Calculated properties

compound  symmetry  case  functional  remark  result
activated complex in the gas-phase protolytic reaction between MoOClI3 and HI that yields MoOI4 and HCl  -  singlet PES  ωB97X-D3(BJ)  -  length of the developing hydrogen–chlorine bond 1.88 angstrom; Mayer bond order of the forming H-Cl bond 0.19
Hf0.5Zr0.5O2:(La,W) in the polar Pca2₁ phase, on 6.25% and 3.12% of cation sites respectively  -  stress-free, single Zr15Hf14La2WO64 special quasirandom structure, collective polarization reversal through the Pbcm intermediate with oxygen crossing the cation planes  PBEsol  the same calculation in r2SCAN+rVV10 missed its lab check; real films switch at far lower fields  intrinsic coercive field from max. dE/dP along the path, forward switching 16.3 MV/cm; E_c,int from the path's maximum slope, backward direction 16.2 MV/cm
octafluorocyclobutane adsorbed on bare TiN(111), ending in Ti  -  coverage 1.08 per nm², reacted: split into 6 × F (on Ti) and C4F2 (on Ti), 6 C-F and 1 C-C bonds opened  r²SCAN+rVV10  this method missed its lab check; the slab's magnetism is unchecked; the slab's magnetism is probably much exaggerated; other products may be lower  reactive adsorption energy from the gas (negative if exothermic) -22.90 eV
α-GaN  -  zinc-beryllium pair (Zn_Ga–Be_Ga), most stable configuration of each charge state  HSE06  the pair may not be bound; not checked against measurements  lowest principal value of the elastic dipole tensor for q = -2, E_F = E_VBM (positive = expansive) -7.4 eV; P_2 (principal elastic dipole components ordered P_1 ≤ P_2 ≤ P_3, positive = expansive), q = -2, E_F = E_VBM -6.6 eV; largest principal value of the elastic dipole tensor in charge state -2 with the Fermi level at the VBM (positive for lattice expansion) -2.4 eV
clean Pd(111)  -  F atom (bonded to 3 Pd of the surface) of the adsorbed product of the step WF6 → WF5* + F*, coverage = 0.95/nm2  r²SCAN ΔSCF on r²SCAN+rVV10 geometries  not checked against measurements; the product may have lower forms  BE(F 1s) + Φ(adsorbate-free surface) − BE(F 1s, F bonded to W in WF6 gas) -6.17 eV; F 1s BE shift, initial-state part (adsorbate-free surface WF added, reference: F bonded to W in gas-phase WF6) -2.36 eV; electronic relaxation part of the work-function-corrected fluorine 1s XPS shift vs. F attached to W in WF6 vapour (Φ of the adsorbate-free surface added) -3.81 eV
β-Ga2O3  -  vacancy-calcium pair (Va_O–Ca_Ga), CN(O site) = 3 Ga at 1.91 Å on average, CN(Ga site) = 6 O at 2.00 Å on average, total moment 0 μ_B in the +1 charge state and 1 μ_B in the 0 charge state  HSE06 + one-dimensional multiphonon theory  one charge is never the lowest (negative U); one vibration describes it poorly; the host also self-traps holes; other routes probably dominate; such values missed their lab check badly, and real capture can be far faster  direct nonradiative multiphonon hole capture cross section at T = 300 K, initial charge state 0 1.6e-22 cm²; direct nonradiative multiphonon hole capture cross section at T = 150 K, initial charge state 0 1.4e-23 cm²; direct nonradiative multiphonon hole capture cross section at T = 450 K, initial charge state 0 1.5e-21 cm²; hole trapping coefficient at 300 K via direct multiphonon emission, trap charge state 0 prior to capture 9.8e-16 cm³/s; thermal activation energy of σ_p near 300 K, hole capture by the defect in charge state 0 0.13 eV
ferroelectric o-phase (Pca21) ZrO2 (001) layer between two grounded C-terminated TiC (111) contacts  -  8 cation planes thick, rock-salt TiC strained to fit the film, single domain, polarization counted from cubic fluorite, polarity named as it started, at the interface that the polarization points toward  r²SCAN+rVV10  not checked against measurements; the film didn't stay uniform, so its phase and any polarization are only the starting ones; an electrode reconstructed; an interface reacted; the film reconstructed here  d_int (last cation plane of the film to first plane of the electrode) 1.43 angstrom; Δz_buckling (first electrode layer) 1.10 angstrom; Bader charge per unit area of the electrode half nearer the interface -2.53 e/nm²; avg. Bader charge, outermost film O -1.30 e; maximum O–cation rumpling at the film's termination (positive for O outward) 1.84 angstrom
niobium nitride Nb2N  P-31m  interstitial carbon, energetically preferred site, relative to C in diamond  PBEsol on rescaled r²SCAN geometries  not checked against measurements; the lowest interstitial has a host atom off its site, which may take a high barrier to reach; in the undisturbed crystal it would dissolve less, bind to vacancies more strongly and perhaps move faster  dissolution energy neglecting zero-point vibrations -0.50 eV